First-principles data

- Cs5AuAs2 in R-3m, (11-20) surface, 9.2 Å film: r2SCAN valence band maximum below the vacuum level 1.97 eV
- AlGaSe3, two-dimensional crystal: r2SCAN valence band maximum below the vacuum level 6.43 eV
- GaP(001) surface in P42/mnm, no. 136, 5.8 Å film: HSE12 valence band maximum below the vacuum level 5.87 eV; vs experiment: GaP (F-43m): ionisation energy = 6.01 eV
- BeHg3Te4 in I-42m, (100) surface, 6.3 Å film: PBEsol valence band maximum below the vacuum level 5.29 eV
- BiSO(100) surface in I4/mmm, no. 139, 3.9 Å film: r2SCAN valence band maximum below the vacuum level 5.39 eV
- TaInO4(001) surface in C2/m, no. 12, 6.6 Å film: r²SCAN+D3(BJ) valence band maximum below the vacuum level 8.30 eV
- CsLuTe2 in R-3m, (11-20) surface, 4.4 Å film: PBEsol valence band maximum below the vacuum level 4.82 eV
- ZnRbP(11-20) surface in P-6m2, no. 187, 6.1 Å film: LDA valence band maximum below the vacuum level 3.69 eV
- SnGeBi2Se5(010) surface in Cm, no. 8, 8.7 Å film: LDA valence band maximum below the vacuum level 4.97 eV
- ordered AgTe0.5S1.5(010) surface in Cc, no. 9, 5.7 Å film: r2SCAN valence band maximum below the vacuum level 5.52 eV
- ordered Cs0.5Rb0.5BrF(100) surface in I4mm, no. 107, 6.2 Å film: HSE06 valence band maximum below the vacuum level 5.39 eV
- Pt2HfS6 in R-3, no. 148, two-dimensional crystal, 2 layers: vdW-DF3-opt1 valence band maximum below the vacuum level 6.19 eV
- ordered HgSe0.5Te0.5(110) surface in I-42d, no. 122, 6.7 Å film: WC valence band maximum below the vacuum level 5.14 eV
- Zn2Ba2PAsO(010) surface in Cm, no. 8, 8.1 Å film: r2SCAN valence band maximum below the vacuum level 3.83 eV
- ordered Hf0.5Ti0.5NiSi(11-20) surface in R3m, no. 160, 7.9 Å film: LDA valence band maximum below the vacuum level 4.27 eV
- Sn2Pt2NbSc(100) surface in Pmn21, no. 31, 4.4 Å film: HSE06 valence band maximum below the vacuum level 4.35 eV